Relaxed structures from a DFT study of S on As's site at the As core of the 90° Shockley partial in AlAs (F-43m)

They can include metastable forms and reference structures, such as a clean host or a free molecule. Learned potentials proposed many of the starting structures, and made any amorphous part.

The defect in the dipole's cell (Al288As287S, charge +1), relaxed in r2SCAN:
576
Lattice="19.6482 -19.728 0.0167 22.0094 19.728 -0.0284 0 0 16.0645" pbc="T T T"
Al 22.733 -16.026 0.011
Al 18.009 -12.732 0.009
As 10.991 -10.264 0.022
As 17.98 -10.268 0.007
Al 20.303 -9.45 0.005
As 20.343 -6.986 0.005
As 27.226 -7.009 0.009
Al 22.66 -6.161 0.005
Al 29.53 -6.228 0.035
Al 8.613 -6.123 0.017
As 29.614 -3.758 0.002
As 8.518 -3.667 0.018
Al 3.813 -2.864 0.009
Al 18.215 -2.867 0.002
As 18.584 -0.425 -0.005
Al 1.099 0.416 0.012
Al 7.93 0.402 0.038
As 35.473 2.832 0.006
As 21.197 2.877 -0.004
Al 23.523 3.717 -0.004
Al 16.687 3.757 0
As 30.655 6.112 0.036
As 16.755 6.199 0.008
As 23.637 6.173 0
Al 19.051 7.001 0.002
Al 25.966 6.989 0.006
Al 32.991 6.976 0.003
As 19.068 9.454 0.008
As 26.002 9.451 0.001
Al 14.457 10.21 0.028
Al 21.369 10.282 -0.002
Al 28.329 10.281 0.012
As 21.323 12.742 -0.007
As 28.301 12.745 -0.006
Al 16.722 13.48 -0.003
Al 23.632 13.567 -0.011
As 23.509 16.026 -0.025
As 3.434 -0.417 0.069
Al 30.638 3.631 0.095
As 14.43 12.66 0.077
Al 31.927 -3.013 0.237
Al 13.977 0.617 0.251
As 32.477 -0.61 0.745
Al 11.651 0.606 1.36
As 34.779 -0.617 1.751
As 12.263 -3.573 1.859
As 28.856 -0.479 1.943
Al 24.372 0.429 1.938
As 10.969 2.933 1.92
As 16.976 -16.843 2.011
Al 19.292 -16.015 2.016
As 19.173 -13.558 2.015
As 26.063 -13.529 1.991
Al 14.482 -12.756 2.019
Al 21.486 -12.739 2.013
As 14.478 -10.275 2.013
As 21.45 -10.279 2.011
As 28.335 -10.282 1.999
Al 23.755 -9.454 2.013
Al 30.648 -9.531 2.011
Al 9.831 -9.395 2.034
Al 16.816 -9.444 2.017
As 30.643 -7.093 2.019
As 16.86 -6.975 2.02
As 23.787 -6.995 2.01
As 9.844 -6.904 2.023
Al 19.197 -6.158 2.014
Al 26.092 -6.192 2.013
Al 12.195 -6.057 1.953
As 5.029 -3.67 2.026
As 19.344 -3.695 2.016
As 26.201 -3.728 2.001
Al 35.149 -3.048 2.019
Al 21.683 -2.86 2
Al 28.499 -2.933 2.014
Al 14.707 -2.813 1.987
As 22.027 -0.41 1.986
Al 17.547 0.41 2.034
Al 39.32 0.434 1.966
As 4.225 2.867 1.998
As 17.769 2.871 2.008
As 24.698 2.876 1.991
Al 34.203 3.593 2.019
Al 6.489 3.75 1.962
Al 20.069 3.706 2.01
Al 27.062 3.678 2.002
Al 13.233 3.798 1.969
As 27.146 6.146 2.007
As 34.152 6.087 2.002
As 13.292 6.237 2.002
As 20.179 6.165 2.011
Al 8.712 7.003 1.958
Al 15.602 6.985 2.015
Al 22.488 7 2.01
Al 29.49 6.963 2.048
As 15.61 9.431 2.033
As 29.518 9.448 2.02
As 22.523 9.461 2.009
Al 17.907 10.251 2.015
Al 24.841 10.289 2.009
As 17.865 12.707 2.016
As 24.81 12.753 2.001
Al 20.157 13.547 2.001
Al 27.133 13.594 2.004
As 20.028 16.006 1.982
Al 22.32 16.848 1.98
As 21.984 19.303 1.983
Al 32.934 -6.314 2.126
Al 7.357 -2.791 2.059
As 15.273 -0.417 2.065
Al 4.642 0.421 2.054
As 7.022 -0.343 2.178
As 31.769 2.784 2.152
As 32.89 -3.876 2.266
Al 31.083 0.419 2.478
As 11.795 -0.386 3.676
Al 11.204 -2.758 3.928
As 38.113 -0.424 3.916
Al 27.704 0.416 3.9
Al 35.743 0.423 3.887
Al 9.865 3.779 3.95
As 20.441 -16.853 4.022
Al 22.744 -16.027 4.026
As 15.679 -13.563 4.022
As 22.628 -13.57 4.021
Al 18.008 -12.738 4.021
Al 24.926 -12.749 4.015
As 10.995 -10.272 4.034
As 17.981 -10.276 4.02
As 24.882 -10.295 4.016
Al 20.302 -9.456 4.019
Al 27.184 -9.504 4.01
Al 13.32 -9.396 4.014
As 27.184 -7.061 4.016
As 20.345 -6.994 4.018
As 13.342 -6.907 3.993
Al 29.495 -6.344 4.024
Al 22.657 -6.164 4.015
Al 15.702 -6.119 4.027
Al 8.686 -6.005 4.034
As 29.493 -3.922 4.008
As 36.28 -3.775 4.049
As 15.812 -3.652 4.036
As 22.794 -3.704 4.011
As 8.715 -3.49 4.038
Al 3.789 -2.874 4.024
Al 18.197 -2.851 4.023
Al 25.106 -2.878 4.006
As 3.44 -0.423 4.016
As 25.407 -0.424 3.978
Al 1.121 0.421 3.996
Al 14.091 0.396 4.038
Al 20.923 0.422 4.028
As 28.218 2.836 4.033
As 14.322 2.87 3.965
As 21.213 2.875 4.013
As 35.454 2.863 4.008
As 7.563 3.012 3.997
Al 16.62 3.687 4.007
Al 23.54 3.71 4.005
Al 37.799 3.705 3.985
As 16.72 6.148 4.021
As 9.856 6.227 3.96
As 23.652 6.173 4.011
Al 12.153 7.012 4.008
Al 19.023 6.972 4.016
Al 25.982 6.997 4.015
Al 32.995 6.967 4.018
As 19.052 9.43 4.019
As 12.147 9.452 4.018
As 26.026 9.47 4.012
Al 14.463 10.202 4.048
Al 21.354 10.268 4.015
Al 28.357 10.321 4.02
As 21.313 12.729 4.009
As 28.362 12.807 4.007
Al 16.722 13.496 4.034
Al 23.621 13.557 4.005
As 23.49 16.015 3.992
Al 18.879 16.85 3.985
As 18.585 -0.409 4.08
Al 30.625 3.633 4.147
As 30.651 6.112 4.081
As 14.447 12.64 4.092
Al 31.703 -3.042 4.266
Al 8.045 0.611 4.271
As 31.194 -0.625 4.801
Al 10.367 0.602 5.383
As 28.884 -0.623 5.781
As 34.808 -0.48 5.925
Al 39.301 0.422 5.935
As 10.979 2.937 5.937
As 16.957 -16.852 6.023
Al 19.281 -16.025 6.029
As 19.165 -13.565 6.032
As 26.061 -13.528 6.037
Al 14.517 -12.716 6.03
Al 21.48 -12.747 6.03
As 21.442 -10.286 6.029
As 28.336 -10.281 6.018
As 14.495 -10.248 6.019
Al 23.747 -9.464 6.021
Al 30.644 -9.51 6.044
Al 9.832 -9.399 6.042
Al 16.83 -9.436 6.027
As 16.873 -6.974 6.022
As 23.772 -7.007 6.025
As 9.844 -6.908 6.038
Al 19.207 -6.158 6.026
Al 26.078 -6.221 6.021
Al 12.193 -6.057 6.022
As 26.161 -3.767 6.025
As 5.006 -3.702 6.023
As 19.353 -3.7 6.023
As 12.253 -3.57 6.022
Al 28.462 -3.038 6.008
Al 21.69 -2.865 6.026
Al 35.125 -2.944 6.038
Al 7.321 -2.808 6.029
As 22.045 -0.418 6.03
Al 24.358 0.44 6.005
As 4.215 2.873 6.024
As 17.745 2.867 6.019
As 24.684 2.885 6.021
Al 6.489 3.75 6.03
Al 13.264 3.729 5.983
Al 20.059 3.694 6.015
Al 27.036 3.698 6.022
Al 34.28 3.705 6.05
As 13.286 6.186 6.006
As 20.173 6.157 6.022
As 27.138 6.161 6.031
As 34.2 6.166 6.025
Al 8.714 6.998 5.98
Al 15.591 6.969 6.032
Al 22.485 6.989 6.017
As 22.519 9.451 6.02
As 29.513 9.464 6.036
Al 17.907 10.236 6.029
Al 24.837 10.276 6.019
As 17.873 12.689 6.031
As 24.801 12.737 6.011
Al 20.158 13.552 6.016
Al 27.121 13.571 6.009
As 20.028 16.015 6
Al 22.322 16.855 6
As 22.001 19.314 5.972
As 30.641 -7.067 6.051
Al 32.943 -6.304 6.11
Al 14.668 -2.791 6.062
As 6.748 -0.41 6.103
Al 4.474 0.411 6.062
Al 17.378 0.419 6.072
Al 29.477 6.987 6.065
As 15.606 9.419 6.054
As 32.907 -3.862 6.193
As 14.994 -0.344 6.185
As 31.947 2.84 6.171
Al 32.601 0.466 6.478
As 10.221 -0.404 7.682
Al 10.839 -2.783 7.936
Al 27.945 0.406 7.916
Al 35.965 0.402 7.884
As 20.432 -16.855 8.04
Al 22.733 -16.026 8.043
As 15.682 -13.554 8.042
As 22.631 -13.563 8.039
Al 18.01 -12.731 8.042
Al 24.921 -12.706 8.031
As 17.98 -10.267 8.04
As 24.895 -10.254 8.031
Al 27.204 -9.467 8.022
Al 13.328 -9.422 8.032
Al 20.304 -9.449 8.038
As 13.37 -6.95 8.008
As 20.345 -6.985 8.039
As 27.226 -7.008 8.031
Al 22.662 -6.16 8.034
Al 29.53 -6.229 8.044
Al 8.613 -6.122 8.049
Al 15.72 -6.144 8.032
As 36.257 -3.796 8.037
As 8.518 -3.667 8.049
As 15.856 -3.688 8.027
As 22.814 -3.695 8.042
Al 3.813 -2.864 8.041
Al 18.215 -2.867 8.032
Al 25.136 -2.862 8.031
As 18.585 -0.424 8.026
As 25.566 -0.419 7.958
As 38.262 -0.435 7.974
Al 1.099 0.416 8.044
Al 20.899 0.427 8.013
As 28.25 2.845 8.013
As 35.475 2.834 8.04
As 7.628 2.878 8.011
As 21.198 2.877 8.027
As 14.403 3.017 8.016
Al 23.524 3.717 8.024
Al 37.804 3.713 8.017
Al 9.883 3.765 7.952
Al 16.687 3.756 8.031
As 9.853 6.212 7.984
As 16.755 6.199 8.039
As 23.637 6.173 8.031
Al 12.156 6.988 8.016
Al 19.051 7.001 8.033
Al 25.967 6.988 8.037
Al 32.992 6.978 8.036
As 12.148 9.437 8.032
As 19.068 9.453 8.038
As 26.002 9.451 8.033
Al 21.369 10.282 8.029
Al 28.329 10.281 8.044
As 21.324 12.742 8.024
As 28.301 12.746 8.026
Al 16.721 13.482 8.033
Al 23.633 13.567 8.02
As 23.509 16.026 8.008
Al 18.873 16.828 8.014
As 10.992 -10.263 8.055
As 29.615 -3.759 8.067
As 3.434 -0.417 8.103
Al 7.929 0.402 8.07
Al 30.638 3.637 8.13
As 30.654 6.116 8.071
Al 14.456 10.212 8.063
As 14.428 12.663 8.107
Al 31.926 -3.007 8.249
Al 13.977 0.617 8.283
As 32.48 -0.607 8.765
Al 11.651 0.605 9.392
As 34.776 -0.612 9.782
As 12.262 -3.574 9.89
As 16.978 -16.842 10.044
Al 19.294 -16.013 10.049
As 19.175 -13.556 10.048
As 26.065 -13.523 10.023
Al 21.488 -12.737 10.046
As 14.478 -10.275 10.046
As 21.453 -10.276 10.044
As 28.336 -10.272 10.029
Al 23.759 -9.452 10.043
Al 16.815 -9.444 10.049
As 23.789 -6.992 10.043
Al 19.195 -6.158 10.047
Al 26.094 -6.198 10.03
Al 12.195 -6.057 9.985
Al 21.672 -2.856 10.036
Al 28.502 -2.932 10.041
Al 14.705 -2.814 10.018
As 28.861 -0.491 9.995
As 22.023 -0.407 10.019
Al 24.366 0.435 9.965
Al 39.321 0.435 9.999
As 4.227 2.87 10.03
As 10.969 2.933 9.953
As 17.769 2.871 10.039
As 24.695 2.88 10.024
Al 20.069 3.706 10.04
Al 27.058 3.683 10.034
Al 6.49 3.754 9.995
Al 13.234 3.795 10.003
As 27.144 6.149 10.041
As 34.151 6.087 10.035
As 13.295 6.234 10.038
As 20.18 6.165 10.042
Al 8.714 7.008 9.991
Al 15.605 6.983 10.047
Al 22.487 7 10.04
As 22.524 9.462 10.039
Al 17.911 10.249 10.048
Al 24.841 10.29 10.04
As 17.869 12.704 10.048
As 24.811 12.754 10.032
Al 20.16 13.546 10.034
Al 27.133 13.595 10.036
As 20.033 16.005 10.019
Al 22.323 16.849 10.015
As 21.986 19.304 10.017
Al 14.483 -12.756 10.051
Al 30.644 -9.515 10.054
Al 9.831 -9.395 10.067
As 30.637 -7.055 10.058
As 16.859 -6.975 10.053
As 9.844 -6.904 10.055
As 5.03 -3.67 10.058
As 19.336 -3.695 10.051
As 26.219 -3.733 10.062
Al 35.132 -3.041 10.065
Al 7.358 -2.791 10.091
As 15.273 -0.418 10.096
Al 4.643 0.423 10.086
Al 17.546 0.41 10.064
Al 34.207 3.594 10.051
Al 29.488 6.965 10.082
As 15.614 9.429 10.064
As 29.518 9.449 10.053
Al 32.943 -6.317 10.158
As 7.022 -0.342 10.211
As 31.769 2.784 10.187
As 32.852 -3.875 10.303
Al 31.094 0.418 10.498
As 11.796 -0.387 11.708
As 38.112 -0.424 11.948
Al 27.686 0.425 11.926
Al 35.742 0.425 11.919
Al 24.934 -12.737 12.047
As 24.896 -10.277 12.049
Al 27.201 -9.487 12.042
Al 13.319 -9.397 12.046
As 20.345 -6.993 12.05
As 13.34 -6.908 12.026
Al 22.657 -6.163 12.048
As 22.788 -3.702 12.044
Al 25.093 -2.868 12.041
Al 11.204 -2.759 11.96
As 3.441 -0.421 12.048
As 25.394 -0.418 12.01
Al 1.124 0.424 12.029
As 14.324 2.867 11.997
As 21.21 2.878 12.045
As 35.455 2.863 12.04
As 7.564 3.014 12.029
Al 16.622 3.686 12.039
Al 23.535 3.714 12.036
Al 37.801 3.706 12.018
Al 9.866 3.781 11.982
As 9.857 6.231 11.992
As 23.651 6.176 12.043
Al 12.153 7.013 12.04
Al 19.025 6.97 12.048
Al 25.979 7.002 12.046
As 12.15 9.458 12.05
As 26.025 9.473 12.044
Al 21.357 10.267 12.047
As 21.316 12.728 12.041
As 28.362 12.808 12.039
Al 23.623 13.558 12.037
As 23.495 16.016 12.024
Al 18.878 16.851 12.016
As 20.445 -16.849 12.055
Al 22.748 -16.021 12.058
As 15.679 -13.563 12.054
As 22.635 -13.562 12.053
Al 18.008 -12.737 12.054
As 10.993 -10.273 12.067
As 17.981 -10.275 12.052
Al 20.303 -9.455 12.051
As 27.196 -7.022 12.051
Al 29.503 -6.332 12.064
Al 15.7 -6.119 12.059
Al 8.686 -6.005 12.066
S 29.506 -3.895 12.059
As 36.276 -3.778 12.079
As 15.806 -3.653 12.068
As 8.715 -3.489 12.07
Al 3.793 -2.873 12.056
Al 18.188 -2.849 12.056
As 18.581 -0.408 12.112
Al 14.092 0.393 12.07
Al 20.917 0.426 12.06
As 28.214 2.838 12.065
As 16.723 6.146 12.053
As 30.65 6.11 12.114
Al 32.993 6.965 12.05
As 19.055 9.428 12.051
Al 14.469 10.198 12.079
Al 28.356 10.322 12.053
As 14.453 12.638 12.123
Al 16.729 13.492 12.065
Al 30.623 3.631 12.18
Al 31.696 -3.039 12.298
Al 8.045 0.613 12.303
As 31.18 -0.64 12.823
Al 10.367 0.602 13.415
As 28.874 -0.634 13.791
As 26.182 -3.776 14.031
Al 28.47 -3.035 14.045
As 34.805 -0.484 13.954
Al 24.348 0.447 14.039
Al 39.301 0.423 13.967
As 10.979 2.937 13.969
Al 13.266 3.726 14.013
Al 20.059 3.695 14.049
As 13.289 6.182 14.034
Al 8.716 7.002 14.011
As 24.801 12.738 14.044
Al 20.161 13.551 14.047
Al 27.122 13.572 14.042
As 20.032 16.015 14.027
Al 22.325 16.856 14.03
As 22.001 19.315 14.003
As 16.959 -16.851 14.055
Al 19.282 -16.024 14.061
As 19.166 -13.564 14.064
As 26.063 -13.523 14.07
Al 14.514 -12.72 14.063
Al 21.481 -12.746 14.063
As 14.493 -10.251 14.051
As 21.444 -10.285 14.061
As 28.337 -10.273 14.052
Al 23.75 -9.464 14.056
Al 30.641 -9.498 14.067
Al 9.832 -9.399 14.074
Al 16.828 -9.437 14.059
As 16.871 -6.975 14.053
As 23.772 -7.007 14.057
As 30.64 -7.036 14.083
As 9.843 -6.908 14.07
Al 32.957 -6.311 14.143
Al 19.204 -6.159 14.058
Al 26.077 -6.229 14.071
Al 12.192 -6.058 14.054
As 5.007 -3.701 14.056
As 19.345 -3.701 14.053
As 12.252 -3.571 14.055
Al 21.678 -2.862 14.055
Al 35.113 -2.946 14.058
Al 7.322 -2.808 14.061
Al 14.666 -2.791 14.096
As 6.748 -0.409 14.135
As 22.038 -0.415 14.06
Al 4.475 0.413 14.094
Al 17.377 0.419 14.106
As 4.217 2.876 14.056
As 17.745 2.866 14.053
As 24.679 2.89 14.052
Al 27.029 3.706 14.051
Al 34.275 3.697 14.081
Al 6.49 3.753 14.062
As 20.173 6.157 14.056
As 27.135 6.166 14.061
As 34.196 6.159 14.057
Al 15.594 6.967 14.063
Al 22.484 6.99 14.051
Al 29.477 6.987 14.097
As 15.61 9.416 14.086
As 22.52 9.451 14.054
As 29.513 9.464 14.068
Al 17.911 10.233 14.061
Al 24.838 10.277 14.052
As 17.878 12.686 14.062
As 32.881 -3.869 14.221
As 14.994 -0.345 14.218
As 31.941 2.819 14.198
Al 32.599 0.444 14.522
As 10.222 -0.404 15.714
Al 35.962 0.4 15.919
As 13.37 -6.951 16.041
As 36.259 -3.799 16.049
Al 10.839 -2.783 15.969
As 25.559 -0.421 15.982
As 38.261 -0.435 16.004
Al 20.899 0.427 16.048
Al 27.931 0.414 15.958
As 28.246 2.85 16.031
As 7.628 2.878 16.042
As 14.403 3.017 16.048
Al 37.802 3.712 16.048
Al 9.883 3.765 15.983
As 9.853 6.212 16.014
Al 12.156 6.986 16.039
As 12.149 9.434 16.047
Al 18.874 16.828 16.036
As 20.432 -16.855 16.072
As 15.681 -13.555 16.074
As 22.631 -13.563 16.071
Al 24.921 -12.706 16.064
As 24.894 -10.254 16.066
Al 27.204 -9.468 16.063
Al 13.327 -9.423 16.064
Al 15.72 -6.144 16.064
As 15.856 -3.688 16.061
As 22.812 -3.697 16.056
Al 25.135 -2.867 16.052
